Crystal & Space group & Functional & E_hull [meV/atom] & ρ_calc [g/cc] & Heat of formation with spin-orbit effects included [eV atom⁻¹] \\
\hline
Cs2LiScAt6 & Fm-3m & r2SCAN+rVV10 & 19 & 6.09 & -1.219 \\